Computed values

Q: What does DFT (r2SCAN) give for a chlorine substitutional on sulfur (next to 3 In and 1 Mg) in rhombohedral MgMnIn4S8 (R3m) (on 1 of 16 sublattice sites) (remark: not the ground state)?
A: The substitution energy is 0.15 eV.

Q: What does hybrid DFT (HSE06) give for W substituting for V in HfV6Ge6 (P6/mmm) (1 in 18) (remark: doubtful: it includes the strain energy of another functional's geometry)?
A: The substitution energy is 1.14 eV.

Q: What does DFT (PBEsol) give for Ni substituting for Co in UCo2Ge2 (I4/mmm) (1 in 10)?
A: The substitution energy is -0.11 eV.

Task: estimate the SevenNet-0 (machine-learned potential) result for Cd substituting for Zn in BaIrZnIn (R3m) (1 in 8).
Answer: substitution energy 0.24 eV

Task: estimate the DFT (r2SCAN) result for an antimony substitutional on arsenic in tetragonal La4GeAs2 (I-42d) (on 1 of 8 sublattice sites).
Answer: substitution energy 0.62 eV

Q: What does hybrid DFT (HSE06) give for a germanium substitutional on gallium in tetragonal Ga2Al (P4/mmm) (on 1 of 36 sublattice sites)?
A: The substitution energy is 0.36 eV.

Task: estimate the hybrid DFT (HSE06) result for Cl substituting for Te (site 3 of 3) in Hg5SSeTe3 (Cm) (1 in 9) (remark: doubtful: it includes the strain energy of another functional's geometry).
Answer: substitution energy -0.46 eV

Q: What does DFT (r2SCAN) give for a selenium substitutional on phosphorus (next to 3 Fe and 6 Ti) in hexagonal TiFeP (P-62m) (on 1 of 9 sublattice sites)?
A: The substitution energy is 1.58 eV.

Task: estimate the MACE-MPA-0 (machine-learned potential) result for As substituting for O in MgAl2O4 (I41/amd) (1 in 16).
Answer: substitution energy 9.74 eV

Task: estimate the PET-MAD-S 1.6 (machine-learned potential) result for a gold substitutional on lithium in rhombohedral Li2BaMg2Si2 (R-3m) (on 1 of 14 sublattice sites).
Answer: substitution energy -0.41 eV

Q: What does r2SCAN+rVV10 give for a hydrogen substitutional on oxygen in rhombohedral BaTiO3 (R3m) (on 1 of 21 sublattice sites)?
A: The substitution energy is 4.39 eV.

Task: estimate the hybrid DFT (HSE06) result for a cadmium substitutional on gallium in beta-AgGaO2 (on 1 of 8 sublattice sites) (remark: doubtful: it includes the strain energy of another functional's geometry).
Answer: substitution energy 4.70 eV